Calculated properties

Crystal  Symmetry  Case  Functional  Remark  Result
single Mg atom on Se-deficient freestanding monolayer 1T-PtSe$_2$, with a closest pair of Se atoms removed from the top and bottom surfaces  -  -  rev-vdW-DF2 on r²SCAN+rVV10 geometries  not checked against measurements; leaving the opening costs more  out-of-plane migration barrier through the layer from the landing site 1.05 eV
ZrRe2  P63/mmc  r2SCAN structure  r²SCAN + Boltzmann transport with a constant mean free path  this method missed its lab check; the bands' parts of the mean Hall coefficient nearly cancel, so unequal scattering could change even its sign  ordinary R$_H$ at 295 K (H ∥ a, low-field limit, negative if electron-like) -0.674 ×10⁻¹⁰ m³/C; 295 K low-field ordinary Hall coefficient (B along c, electrons negative, holes positive) 3.30 ×10⁻¹⁰ m³/C; ordinary Hall effect (OHE) coefficient averaged over orientations at 295 K (weak field, negative for electrons) 0.652 ×10⁻¹⁰ m³/C
hafnon (hafnium silicate)  -  complex of an oxygen vacancy and nitrogen replacing oxygen, charge +2, spin 1/2, about Cs symmetry, nucleus: O with 1 Si at 1.63 Å and 2 Hf at 2.14 to 2.19 Å, 2.95 Å from the atom with the most spin, mean of 2 alike  PBEsol on HSE06 geometries  -  ¹⁷O hyperfine coupling (A$_{xx}$ + A$_{yy}$ + A$_{zz}$)/3 -1.24 MHz; uniaxial hyperfine constant b of the oxygen-17 nucleus (A∥ = a + 2b) -1.57 MHz; spin-up minus spin-down electron count in the atom's Voronoi cell 0.008 electrons
the aqueous cleavage of the Si-C bond of SiF3-CH3 (a cluster model of a low-k organosilicate) by OH⁻  -  1 further explicit water, etchant at 1 mol/L, associative path  r²SCAN-D4/SMD//B3LYP-D4  this method missed its lab check; with so few waters the separated reactants lie too high, so the etchant seems too reactive  maximum Gibbs energy rise from the reactants or any minimum to a later transition state at 25 °C 129.8 kJ/mol; per-bond log10 TST rate (rate in s⁻¹) for 1 M etchant at T = 25 °C -9.9
Ti substituting for Hf at the 180° domain wall on (100) in ferroelectric orthorhombic (Pca2_1) HfO$_2$  -  with the tetragonal pattern reversed and the polar layers in register, charge 0, defect at (0, 0, 0) of the non-polar parent's cell, one defect per 51 Å² of wall, wall moving with oxygen crossing the cation plane  HSE06 on r²SCAN+rVV10 geometries  not checked against measurements  energy barrier for the domain wall to step through the defect in the easier direction 0.015 eV; energy barrier for the domain wall to step through the defect in the harder direction 0.152 eV; overall activation energy for the domain wall to cross the defect, easier direction 0.254 eV; highest overall energy barrier for domain-wall motion past the defect in the harder direction 0.291 eV; total barrier to moving the same area of domain wall with no defect present 0.097 eV
OH-covered bixbyite-type In$_2$O$_3$(111) with 3.4 nm⁻² bridge-bonded OH, after one-for-one Br-for-OH exchange of 3.4 OH nm⁻²  -  surface unit cell of 1.78 nm²  r²SCAN+rVV10  from a provisional projection  initial mean ICOHP of intact In–O backbonds, surface In later bonded to 1 added Br -3.45 eV; post-modification mean ICOHP of surviving back bonds to O at surface In bonded to 1 added Br -3.50 eV
amorphous Al$_2$O$_3$ on an amorphous Si$_3$N$_4$ substrate  -  model's 54 O atoms bonded to three Al in the amorphous Al2O3 in a stack  PBEsol on HSE06 geometries  atoms' shifts narrowly missed their lab check; one small model of the interface  mean initial-state O 1s binding energy shift relative to the average in the amorphous Al$_2$O$_3$ interior -0.13 eV; minimum O 1s binding-energy shift in the initial-state approximation, referenced to the mean line inside the amorphous Al$_2$O$_3$ layer -0.85 eV; highest initial-state contribution to the oxygen 1s binding-energy shift relative to the mean line inside the a-Al$_2$O$_3$ 0.76 eV
low-density non-crystalline InGaZnO$_4$ (mass density 4.75 g/cm³)  -  O atom (bonded to 2 In and 1 Zn; 2.55 Å from the defect) at interstitial H (charge -1; as H on metal; nearest metals Ga at 1.6 Å, In at 2.6 Å, Zn at 2.7 Å, In at 3.4 Å and Ga at 3.6 Å)  r2SCAN  such values missed their lab check; a learned potential made the glass; usually not the lowest form at this charge  nuclear quadrupole coupling constant C_Q of ¹⁷O 5.78 MHz; quadrupole asymmetry parameter η 0.35
near-interface V_O, SiO$_2$ on the polar faces of GaN  -  a-SiO$_2$/GaN(0001) Ga-face, interface 1, 0.7 Å into the a-SiO$_2$, site bonded to 2 Ga and 1 Si  HISS  one site in one model; shallow levels aren't counted  q(E$_F$ = E$_{VBM}$), GaN 2 e; thermodynamically stable charge state at E$_F$ = E$_{CBM}$ in GaN -1 e
elementary step CH$_2$NH* + * → CH$_2$* + NH* on Mo(321)  -  -  rev-vdW-DF2  -  breaking C-N bond distance at the TS 1.88 Å; magnitude of the imaginary vibrational wavenumber at the saddle point, slab kept rigid 494 cm-1; net charge on the adsorbate at the saddle point (Bader partitioning) -1.21 e; ΔZPE‡ (forward) -0.09 eV
diamond cubic Si  Fd-3m  vacancy of Si, net spin 1 μB at charge +1 and 0 μB at charge 0  DD-r²SCAN  the spin is unsure; may be wrong, to judge by measurements  mass-weighted lattice relaxation ΔQ between the +1 and 0 charge states 5.37 amu^½ Å; maximum displacement of any atom between the q = +1 and q = 0 geometries 0.39 Å
amorphous In-Ga-Zn-O (In:Ga:Zn = 5:1:6)  -  Ga atom (bonded to 4 O; 2.62 Å from the defect) at interstitial H (charge +1; as a hydroxyl; nearest metals Zn at 2.4 Å, Zn at 2.5 Å, In at 2.5 Å, Zn at 2.5 Å and Ga at 2.6 Å)  LAK on r²SCAN geometries  such values missed their lab check; a learned potential made the glass  nuclear quadrupole coupling constant C_Q of ⁷¹Ga 16.3 MHz
gas-phase ion-pair dissociation e⁻ + NbO(OH) → Nb(OH)⁺ + O⁻ + e⁻  -  -  r²SCAN-D4//ωB97X-D3(BJ)  not checked against measurements  0 K thermochemical limit for the reaction 12.68 eV
AlN (aluminum nitride)  -  nitrogen self-interstitial, charge +1, spin 1, about Cs symmetry, nucleus: Al with 4 N at 1.90 to 1.91 Å, 2.77 Å from the atom with the most spin  DD-PBE0 on HSE06 geometries  the isotropic part lacks core polarization  ²⁷Al isotropic hyperfine coupling constant -2.27 MHz; axial hyperfine coupling constant b of ²⁷Al with A∥ = a + 2b 0.55 MHz
InP (indium phosphide)  -  indium vacancy, charge -1, spin 1, about C2v symmetry, nucleus: P with 4 In at 2.56 to 2.57 Å, 4.08 Å from the atom with the most spin, mean of 2 alike  r²SCAN on HSE06 geometries  a lower, rearranged state exists; the ground state is unsure  spin-up minus spin-down electron count in the atom's Voronoi cell 0.043 electrons
one Ar atom on free-standing monolayer 1H-WS2 with two S vacancies, one in each face and as close as they can be  -  -  RPBE-D3(0) on r²SCAN+rVV10 geometries  r2SCAN+rVV10 missed its lab check on the few such cases measured; bonds of the sheet break open; new bonds form within the sheet; an electronic state is unsure; partly strain, at r2SCAN+rVV10's lattice constant  energy at the translocation transition state relative to the isolated gas species and membrane 8.30 eV; energy difference between the permeation transition state and the physisorbed state 8.46 eV
ring-to-chain isomerization of adsorbed C6 on Si-terminated NiSi$_2$(111)  -  chain-C6: a chain of bare carbon atoms, ring-C6: a ring of bare carbon atoms  harmonic transition-state theory on r²SCAN+rVV10//rev-vdW-DF2  the same calculation in rev-vdW-DF2 missed its lab check on barriers; the surface itself rearranges  log10 of the forward rate coefficient in s⁻¹ at 200 °C 8.0; log10 of the forward rate coefficient in s⁻¹ at 300 °C 9.0; log10 of the forward rate coefficient in s⁻¹ at 400 °C 9.6; log10 of the reverse rate constant in s⁻¹ at 300 °C -4.8
Ru thermal ALD on Ru(0001) with Ru(TMM)(CO)$_3$ as the precursor and H$_2$O as the co-reactant  -  doses: 10 Pa for 2 s then 100 Pa for 10 s, with 5 s purges, tmm: trimethylenemethane  a mean-field microkinetic model on RPBE//rev-vdW-DF2 (worse than guessing on published processes)  this model missed its lab check; the model has no sink for the precursor's carbon, so any that stays limits growth  bottom of the ALD process temperature window, scan of 50–400 °C 375 °C
gas-phase dissociation WEtF5 → WEtF4 + F  -  -  r²SCAN-D4//ωB97X-D3(BJ)  not checked against measurements  bond dissociation energy at 0 K 4.60 eV
freestanding ZrO$_2$ membrane with (001) faces and 6 cation layers, derived from the monoclinic P21/c polymorph  -  HCl coverage of 1 per 27 Å² on each side  one-shot HSE06 on r²SCAN+rVV10 orbitals and geometries  not checked against measurements; sensitive to the arrangement of H  IP − IP_bare (each from the bulk valence band edge and averaged over both faces) 0.02 eV
molybdenum–antimony neutral-atom pair in isolation  -  lowest-lying state found, unrestricted orbitals  scalar-relativistic r²SCAN  -  ⟨S²⟩ at 1.4 Å 1.11; ⟨S²⟩ at 1.5 Å 3.77; ⟨S²⟩ at 1.6 Å 3.79; ⟨S²⟩ at 1.8 Å 3.82; ⟨S²⟩ at 2 Å 3.92; ⟨S²⟩ at 2.2 Å 4.22
L12 LuPt3  Pm-3m  r2SCAN structure  HSE06 + Boltzmann transport with a constant mean free path  the same calculation in r2SCAN missed its lab check  Hall carrier concentration n$_H$ at 295 K (from the magnitude of the mean R$_H$) 2.00 ×10²² cm⁻³; μ$_H$(295 K) per nm of mean free path 2.81 cm2/V·s
reaction 2 Co(CO)4(g) + 1/2 Si2Cl6(g) + 3/2 H2(g) → Co2Si(s) + 8 CO(g) + 3 HCl(g)  -  -  r²SCAN+rVV10//rev-vdW-DF2  this method missed its lab check, putting depositions too far uphill  reaction energy (electronic) 6.14 eV; reaction Gibbs energy at 200 °C with all gaseous species at partial pressures of 1 bar 1.27 eV; reaction Gibbs energy at 300 °C with all gaseous species at partial pressures of 1 bar 0.34 eV; reaction Gibbs energy at 400 °C with all gaseous species at partial pressures of 1 bar -0.58 eV
gaseous Au(CO)  -  name: carbonylgold  binary-encounter-Bethe (BEB) theory on Hartree-Fock orbitals with an ωB97M-V threshold  not checked against measurements; Hartree-Fock's electronic state may differ from DFT's  8 eV total electron ionisation (EI) cross-section 0.0526 Å²; 10 eV total electron ionisation (EI) cross-section 0.397 Å²; 12 eV total electron ionisation (EI) cross-section 0.717 Å²; 15 eV total electron ionisation (EI) cross-section 1.59 Å²; 20 eV total electron ionisation (EI) cross-section 3.18 Å²; 30 eV total electron ionisation (EI) cross-section 5.66 Å²
single O-for-Co substitution in the surface plane of CoSi$_2$(110) with mixed Co/Si termination  -  O moves off-site on relaxation  rev-vdW-DF2  -  height h of O above the top atoms of the bare surface 0.89 Å; displacement Δr of O from its nominal lattice site 1.57 Å; distance from the oxygen atom to its nearest silicon neighbor 1.72 Å; net charge on oxygen (Bader partitioning) -1.56 e; largest atomic displacement in the host lattice 0.47 Å
dried non-crystalline SiO$_2$ with strained, surface-exposed Si and free OH at an areal density of 1.4 nm⁻²  -  surface O atom (bonded to H and Si; donating an H bond to O; 2.5 Å below the adsorbate-free surface's top heavy atom) beside reacted acetic acid (split into C2H3O2 (on Si) and H (on O)), at a coverage of 0.69/nm²  PBEsol ΔSCF on r²SCAN+rVV10 geometries  its lab check passed, but had no case like this; one small patch, and a learned potential made the glass; the surface is metastable, as it has a lower form; other products may be lower  O 1s binding energy (referenced to the vacuum level of the adsorbate-free surface, calibrated to one measured line) 537.78 eV; O 1s BE shift from the substrate signal -0.39 eV
amorphous HfO$_2$ surface at a coverage of 6.7 OH per nm²  -  C atom (bonded to H and 2 C; one of 5 alike) of intact adsorbed benzaldehyde, at a coverage of 0.84/nm²  PBEsol ΔSCF on r²SCAN+rVV10 geometries  its lab check passed, but had no case like this; one small patch, and a learned potential made the glass; less sure, as electrons probably drifted into a level that the hole pulls down  C 1s binding energy (referenced to the vacuum level of the adsorbate-free surface, calibrated to one measured line) 289.98 eV
interstitial H in amorphous In-Ga oxide (In:Ga = 3:1)  -  -  DD-PBE0  a learned potential made the glass; not checked against measurements; some of its traps are shallow in r2SCAN, and may ionise in a larger cell  σ over samples of E(+1/-1), each charge state at its most stable site 0.13 eV
oxygen vacancy near the a-HfO$_2$/a-InGaZnO$_4$ interface  -  site with 1 Ga and 2 Zn neighbors in amorphous InGaZnO$_4$, 1.4 Å away from interface 1  HSE06  one site in one model  total spin magnetisation in charge state +2 0.00 Bohr magnetons; shortest distance between neighboring atoms across the vacancy, Ga-Zn, charge state +2 3.66 Å
hexagonal lanthana  -  zinc replacing lanthanum  r2SCAN  this charge state isn't settled  closest zinc–oxygen distance, charge state +2 1.94 Å; distance of the Zn atom from the lattice site, charge +2 0.59 Å
hydroxylated (0001) surface of α-Al$_2$O$_3$ with a bridging OH density of 15.3 nm⁻²  -  In atom (in C2H6In; bonded to 2 C, and to 2 O of the surface) of the adsorbed product of the step O-H* + InMe3 → O-InMe2* + CH4, at a coverage of 0.73/nm²  PBEsol ΔSCF on r²SCAN+rVV10 geometries  not checked against measurements; the product may have lower forms  XPS chemical shift of In 3d5/2 referenced to In bound to 3 C in gaseous In(CH3)3 -1.75 eV
amorphous In-Ga-Zn-O (In:Ga:Zn = 3:1:1)  -  O atom (bonded to 4 In; 2.67 Å from the defect) at an O vacancy (charge +2; the missing O was bonded to 1 In and 3 Zn; nearest metals Zn at 2.2 Å, Zn at 2.6 Å, In at 2.7 Å, Zn at 2.7 Å and Zn at 3.3 Å)  r2SCAN  not checked against measurements; a learned potential made the glass; without the cell's charged background, about 0.2 eV higher per unit of positive charge; with the core hole its sign may differ  initial-state contribution to the O 1s binding energy shift from the average over O atoms in the defect-free film 0.51 eV; ΔE$_B$(O 1s, initial state) with respect to the same site in the defect-free cell 0.15 eV